DFT (PBE) predicts that Sc2InN3 in P-3m1 has a hole mass (harmonic mean over directions) of 0.414 m_e.

r2SCAN meta-GGA predicts that InGaAl2P4 in Pm (under uniaxial strain of +1.5% in the [010] direction, other dimensions fixed) has a hole mass (harmonic mean over directions) of 0.420 m_e, an energy relative to the unstrained cell of 2.202 meV/atom and a uniaxial stress, positive in tension of 2.205 GPa.

SCAN predicts that a 2D sheet of TiPt2S2Se4 (ε_xx = +2%, other strain components zero, x ∥ shortest lattice vector) has a hole mass (harmonic mean over directions) of 0.409 m_e.

DFT (PBE) predicts that BaAl2HfO6 in P4/mmm has a hole mass (harmonic mean over directions) of 2.051 m_e.

r2SCAN meta-GGA predicts that MgCd2ZnTe4 in Pm (external pressure of 1.5 GPa) has a hole mass (harmonic mean over directions) of 0.282 m_e.

PBE+D3(BJ) gives 1T-VCl2 in P-3m1 (remark: not the ground state; doubtful) a hole mass (harmonic mean over directions) of 5.958 m_e.

DFT (PBE) predicts that WO3 in Cmcm (remark: doubtful) has a hole mass (harmonic mean over directions) of 1.649 m_e.

DFT (PBE) gives GaAl2N3 in Cm (-1% biaxial strain parallel to (001)) a hole mass (harmonic mean over directions) of 0.646 m_e, an energy relative to the unstrained cell of 2.670 meV/atom and a mean in-plane stress, positive in tension of -3.818 GPa.

LAK predicts that P2Se5 in Fdd2 has a hole mass (harmonic mean over directions) of 1.006 m_e.

DFT (PBEsol) predicts that Li2TaNbO6 in R3 (+0.75% biaxial strain parallel to (10-10)) (remark: doubtful) has a hole mass (harmonic mean over directions) of 1.764 m_e.

DFT (PBEsol) gives LaScIn2O6 in R32 a hole mass (harmonic mean over directions) of 1.404 m_e.

DFT-LDA gives BiCuSeO in P4/nmm (-3% biaxial strain in the (110) plane) (remark: doubtful: the gap is so narrow that the bands may be inverted) a hole mass (harmonic mean over directions) of 0.413 m_e. In the lab, BiCuSeO (P4/nmm) shows a hole mass of 0.8 m_e (polycrystal, 298 K, density-of-states, undoped, single parabolic band analysis with acoustic phonon scattering, Seebeck and carrier concentration).

DFT-LDA gives MgZnSSe in P3m1 (in the unit cell of CdZnSSe) a hole mass (harmonic mean over directions) of 0.372 m_e.

DFT (PBEsol) predicts that Ga5AlP4As2 in P3m1 (-0.8% uniaxial deformation along [11-20]) has a hole mass (harmonic mean over directions) of 0.188 m_e, an energy relative to the unstrained cell of 0.507 meV/atom and a uniaxial stress, positive in tension of -0.929 GPa.

optB88-vdW gives Y3TaO7 in Cmcm (external pressure of 8 GPa) a hole mass (harmonic mean over directions) of 1.832 m_e.

r2SCAN meta-GGA predicts that CsKHCl in P4mm (+2.4% uniaxial strain along [001]) (remark: doubtful) has a hole mass (harmonic mean over directions) of 1.202 m_e.

DFT-LDA gives hexagonal CdS a hole mass (harmonic mean over directions) of 0.299 m_e. In experiments on it, the hole mass is 0.8 m_e (300 K).

DFT (PBEsol) predicts that α-cristobalite SiO2 in P41212 (-1.2% uniaxial strain along [100]) has a hole mass (harmonic mean over directions) of 1.847 m_e, an energy relative to the unstrained cell of 0.593 meV/atom and a uniaxial stress, positive in tension of -0.573 GPa.

vdW-DF-cx gives ordered In0.5Al0.5P in R3m (+1% biaxial strain parallel to (0001)) a hole mass (harmonic mean over directions) of 0.292 m_e.

DFT (PBE) predicts that Pb2InNbO6 in Amm2 has a hole mass (harmonic mean over directions) of 0.733 m_e.

DFT (PBEsol) predicts that BaCaHf2O6 in P4/mmm (in the unit cell of BaCaTi2O6) (remark: doubtful) has a hole mass (harmonic mean over directions) of 1.132 m_e.

LAK predicts that Zr2TiGeO8 in Cm (external pressure of 20 GPa) (remark: doubtful) has a hole mass (harmonic mean over directions) of 4.068 m_e.

DFT (PBEsol) predicts that ZrSi2N4 in P21/m (remark: doubtful) has a hole mass (harmonic mean over directions) of 1.480 m_e.

DFT (PBEsol) gives HfSiC2 in P3m1 (+2% uniaxial strain along [0001]) a hole mass (harmonic mean over directions) of 0.578 m_e, an energy relative to the unstrained cell of 2.532 meV/atom and a uniaxial stress, positive in tension of 3.320 GPa.